Calculated properties

With r2SCAN, we obtain for FeMnLa2Si4 in No. 38 a K_0 of 89 GPa.